Calculated properties

ordered Ba0.5Sr0.5CuO2 in P4_2/nnm, tetragonal was studied in r2SCAN+U, where its calculated density equals 6.00 g/cm^3 and its ΔE vs. competing phases equals 52 meV per atom.
In2Ge2Te5 in R-3m was studied in r2SCAN+rVV10, where its calculated density equals 5.84 g/cm^3, its ΔE vs. competing phases equals 116 meV per atom, its cohesive energy (E_coh) equals 3.04 eV atom⁻¹ and its Fermi-level density of states equals 0.16 per eV per atom.
NbWFe4 intermetallic in P6_3mc, hexagonal was studied in GGA-PBEsol, where its calculated density equals 11.45 g/cm^3, its ΔE vs. competing phases equals 12 meV per atom and its Fermi-level density of states equals 1.12 per eV per atom.
Within r2SCAN+rVV10, MoGe in Pnma (no spin) is found to have a calculated density of 8.76 g/cm^3, a cohesive energy (E_coh) of 5.08 eV atom⁻¹ and a Fermi-level density of states of 0.219 per eV per atom.
Ba3Si2B6O16 in P-1 was studied in r²SCAN, where its calculated density equals 4.22 g/cm^3, its ΔE vs. competing phases equals -18 meV per atom and its cohesive energy (E_coh) equals 6.60 eV atom⁻¹.
MnZr3N5 (manganese zirconium nitride) in P2_1/c, monoclinic was studied in r²SCAN, where its calculated density equals 5.69 g/cm^3, its ΔE vs. competing phases equals 18 meV per atom and its cohesive energy (E_coh) equals 6.43 eV atom⁻¹.
Within r²SCAN, Tl2SrAs2O7 in C2 is found to have a calculated density of 6.02 g/cm^3, a ΔE vs. competing phases of 18 meV per atom and a cohesive energy (E_coh) of 4.32 eV atom⁻¹.
Within r2SCAN+rVV10, Mg5CBi2 in C2/m is found to have a calculated density of 4.80 g/cm^3, a ΔE vs. competing phases of 86 meV per atom, a cohesive energy (E_coh) of 2.84 eV atom⁻¹ and a Fermi-level density of states of 0.00 per eV per atom.
Within r2SCAN+rVV10, Mg2Bi intermetallic in I4/mmm, tetragonal (ISPIN = 1) is found to have a calculated density of 5.76 g/cm^3, a cohesive energy (E_coh) of 2.28 eV atom⁻¹ and a Fermi-level density of states of 0.208 per eV per atom.
Within r²SCAN, ZnScNb2N5 (zinc scandium niobium nitride) in P3m1, trigonal (ISPIN = 1) is found to have a calculated density of 5.65 g/cm^3, a cohesive energy (E_coh) of 5.73 eV atom⁻¹ and a Fermi-level density of states of 0.308 per eV per atom.
In the lab, Ge0.25Se0.75 (alloy, amorphous) shows a density of 4.35 g/cm³. Within r2SCAN+rVV10, GeSe3 in Cmce, orthorhombic is found to have a calculated density of 4.51 g/cm^3, a ΔE vs. competing phases of 66 meV per atom and a cohesive energy (E_coh) of 3.20 eV atom⁻¹.
Within r2SCAN+rVV10, ScNbSe4 in P3 is found to have a calculated density of 5.21 g/cm^3, a ΔE vs. competing phases of 60 meV per atom, a cohesive energy (E_coh) of 4.91 eV atom⁻¹ and a Fermi-level density of states of 0.16 per eV per atom.
YMoSe3 (yttrium molybdenum selenide) in C2/m, monoclinic was studied in r²SCAN, where its calculated density equals 6.36 g/cm^3, its ΔE vs. competing phases equals 97 meV per atom and its cohesive energy (E_coh) equals 4.81 eV atom⁻¹.
In the lab, Cr3C2 (Pnma) shows a density of 6.68 g/cm³ (288 to 298 K) and a cohesive energy of 5.67 eV per atom (orthorhombic, atomization energy from thermochemical data at 298 K). Within r²SCAN, Cr3C2 (chromium carbide) in Pnma, orthorhombic is found to have a calculated density of 6.71 g/cm^3, a cohesive energy (E_coh) of 5.14 eV atom⁻¹ and a Fermi-level density of states of 0.47 per eV per atom.
MnInSi (manganese indium silicide) in P2_1, monoclinic was studied in r²SCAN, where its calculated density equals 6.30 g/cm^3, its ΔE vs. competing phases equals 119 meV per atom, its cohesive energy (E_coh) equals 3.53 eV atom⁻¹ and its Fermi-level density of states equals 0.44 per eV per atom.
Sc4Se5 (scandium selenide) in P-1, triclinic was studied in r2SCAN+rVV10, where its calculated density equals 4.84 g/cm^3, its ΔE vs. competing phases equals 0 meV per atom, its cohesive energy (E_coh) equals 5.34 eV atom⁻¹ and its Fermi-level density of states equals 0.40 per eV per atom.
KCuVF7 (potassium copper vanadium fluoride) in C2/c, monoclinic was studied in r2SCAN+U, where its calculated density equals 3.32 g/cm^3 and its ΔE vs. competing phases equals 30 meV per atom.
VPO5 in Pmmn was studied in r²SCAN, where its calculated density equals 2.82 g/cm^3, its ΔE vs. competing phases equals 187 meV per atom and its cohesive energy (E_coh) equals 5.43 eV atom⁻¹.
Within r²SCAN, Y2IrO5 (yttrium iridium oxide) in C2/m, monoclinic is found to have a calculated density of 7.02 g/cm^3, a ΔE vs. competing phases of 55 meV per atom, a cohesive energy (E_coh) of 6.43 eV atom⁻¹ and a Fermi-level density of states of 0.07 per eV per atom.
MoO5Si in I4mm, tetragonal was studied in r2SCAN+rVV10, where its calculated density equals 3.34 g/cm^3, its ΔE vs. competing phases equals 305 meV per atom and its cohesive energy (E_coh) equals 5.78 eV atom⁻¹.
In experiments on CCr2Ge (P63/mmc), the density is 6.86 g/cm³ (H-phase, x-ray density). Within GGA-PBEsol, CCr2Ge MAX phase in P6_3/mmc, hexagonal is found to have a calculated density of 7.22 g/cm^3, a ΔE vs. competing phases of -4 meV per atom and a Fermi-level density of states of 0.75 per eV per atom.
Sr7CoRh2 intermetallic in Cmc2_1, orthorhombic was studied in r²SCAN, where its calculated density equals 4.13 g/cm^3, its ΔE vs. competing phases equals 157 meV per atom, its cohesive energy (E_coh) equals 2.82 eV atom⁻¹ and its Fermi-level density of states equals 0.45 per eV per atom.
Within r2SCAN+U, YCoMnF7 (yttrium cobalt manganese fluoride) in P6_3mc, hexagonal is found to have a calculated density of 3.53 g/cm^3 and a ΔE vs. competing phases of 188 meV per atom.
GaSi2Sb in P63mc was studied in r2SCAN+rVV10, where its calculated density equals 4.30 g/cm^3 and its cohesive energy (E_coh) equals 3.83 eV atom⁻¹.
Sc2GaO4 (scandium gallium oxide) in Immm, orthorhombic was studied in r²SCAN, where its calculated density equals 4.30 g/cm^3, its ΔE vs. competing phases equals 307 meV per atom and its cohesive energy (E_coh) equals 6.13 eV atom⁻¹.
Sr2Ge (strontium germanide) in Fm-3m, cubic was studied in r²SCAN, where its calculated density equals 3.68 g/cm^3, its ΔE vs. competing phases equals 7 meV per atom and its cohesive energy (E_coh) equals 3.13 eV atom⁻¹.
Within r2SCAN+rVV10, Bi4Ir3O12 (bismuth iridium oxide) in P2_1/c, monoclinic (ISPIN = 1) is found to have a calculated density of 10.35 g/cm^3, a cohesive energy (E_coh) of 4.68 eV atom⁻¹ and a Fermi-level density of states of 0.247 per eV per atom.
When O3Te (R-3c) is measured, the density is 5.07 g/cm³. O3Te in R-3c, rhombohedral was studied in r²SCAN, where its calculated density equals 6.32 g/cm^3, its ΔE vs. competing phases equals -52 meV per atom and its cohesive energy (E_coh) equals 3.63 eV atom⁻¹.
Within r2SCAN+rVV10, Ni2Cu3Bi3 intermetallic in C2/m, monoclinic is found to have a calculated density of 10.59 g/cm^3, a ΔE vs. competing phases of 43 meV per atom, a cohesive energy (E_coh) of 3.69 eV atom⁻¹ and a Fermi-level density of states of 0.43 per eV per atom.
Within r2SCAN+rVV10, Zr2WO7 (zirconium tungsten oxide) in P1, triclinic is found to have a calculated density of 6.52 g/cm^3, a ΔE vs. competing phases of 191 meV per atom and a cohesive energy (E_coh) of 7.05 eV atom⁻¹.
Within r²SCAN, Zr5N6 (zirconium nitride) in Cmcm, orthorhombic is found to have a calculated density of 6.65 g/cm^3, a ΔE vs. competing phases of 18 meV per atom, a cohesive energy (E_coh) of 7.04 eV atom⁻¹ and a Fermi-level density of states of 0.24 per eV per atom.
B3S6Sc in P-6, hexagonal was studied in r2SCAN+rVV10, where its calculated density equals 2.11 g/cm^3, its ΔE vs. competing phases equals 137 meV per atom and its cohesive energy (E_coh) equals 4.93 eV atom⁻¹.